GGA-PBEsol gives the open step along [11-2] on the Ti-ended (111) surface of TiN (space group Fm-3m) (unreconstructed, one layer high, from the vicinal (7 11 9) surface with terraces 13.4 Å wide, second lowest-energy edge termination in PBEsol at midway chemical potentials, whose least coordinated atom is Ti with 2 neighbours, stoichiometric, for the Ti atom with 4 neighbours within 2.53 Å) an outward displacement from the bulk site (normal to the vicinal surface) of -0.12 Å, a mean change in its bond lengths from the bulk of -2.6 % and a centre of its occupied d states (relative to the Fermi level) of -2.91 eV.

r²SCAN gives the (01-12) facet of trigonal Pd2Al3 (space group P-3m1) (D513 structure, 16.9 Å slab, relaxed in the 1×1 cell, cut between atomic planes 1.93 Å apart, with Pd and Al outermost on both sides, for the Al atom 0.39 Å below the outermost atom) (remark: the indices depend on the axes' setting, which may be turned 180° about c from the usual one) an outward displacement from the bulk site of -0.16 Å, a lateral displacement from the bulk site of 0.27 Å, a Bader charge of 1.37 e and a shortest Al-Pd distance of 2.531 Å.

r²SCAN gives the (100) facet of cubic BP (boron phosphide) (space group F-43m) (18.1 Å slab, relaxed in the 1×1 cell, cut between atomic planes 1.13 Å apart, with P outermost on one side and B on the other, on the side cut with B outermost, for the outermost P atom) (remark: may depend on the slab's thickness) an outward displacement from the bulk site of 0.94 Å, a lateral displacement from the bulk site of 1.43 Å, a Bader charge of -0.12 e and a shortest P-B distance of 1.89 Å.

r²SCAN predicts that the (211) facet of cubic Nb (niobium) (space group Im-3m) (16.2 Å slab, relaxed in the 1×1 cell, cut between atomic planes 1.35 Å apart, for the outermost Nb atom) (remark: r2SCAN probably overstates the clean faces' magnetism) has an outward displacement from the bulk site of -0.22 Å, a lateral displacement from the bulk site of 0.21 Å, a Bader charge of -0.17 e and a shortest Nb-Nb distance of 2.613 Å.